{"formula": "BaGeMoO6", "sg": "P312", "xc": "r2SCAN", "electron mass m* in the basal (ab) plane [m_e]": 0.71, "conduction-band effective mass along c [m_e]": 3.9}
{"formula": "Br5CsRb2Sr", "sg": "Immm", "xc": "r2SCAN+rVV10", "effective electron mass in the a direction [m_e]": 0.40, "conduction-band effective mass along c [m_e]": 0.41, "b-axis electron effective mass [m_e]": 0.44}
{"formula": "K7Cu3O8", "sg": "P-1", "xc": "r2SCAN", "conduction-band effective mass along c [m_e]": 2.1}
{"formula": "La3MgAlTe7", "sg": "P63", "xc": "r2SCAN+rVV10", "electron mass m* in the basal (ab) plane [m_e]": 2.2, "conduction-band effective mass along c [m_e]": 0.70}